First-principles data

* Pt4Zn2SiGe [Pm]: HLE17 calculated band gap 0.0 eV
* BaAgSi [Immm], (100) surface, 6.7 Å film: HISS calculated band gap 0.0 eV
* BaReF6 [R-3m]: r²SCAN+rVV10 calculated band gap 2.6 eV
* NaLiMnI2Br2 [C2]: r²SCAN+rVV10 calculated band gap 3.1 eV
* Ti2BiSb [P21]: WC calculated band gap 0.0 eV
* Pt2Pd7 [P-31m]: HISS calculated band gap 0.0 eV
* SrFeRhAs2 [I-4m2], (100) face, 6.0-Å-thick slab: PBEsol+DMFT calculated band gap 0.0 eV
* Mg2Y2Ag3Au [I4mm]: r2SCAN calculated band gap 0.0 eV
* Sc5SnTe5 [C2/m], (010) face, 8.7-Å-thick slab: HSE06 calculated band gap 0.0 eV
* RbNaCdTe2 [Cccm]: RS-DDH calculated band gap 2.5 eV
* CoCu2 [P-6m2]: PBEsol calculated band gap 0.0 eV
* cubic BaF2 [Fm-3m], (110) surface, 10.9 Å film: HISS+SOC calculated band gap 8.1 eV; vs lab value: bulk BaF2 (cubic fluorite, Fm-3m): band gap 11.0 eV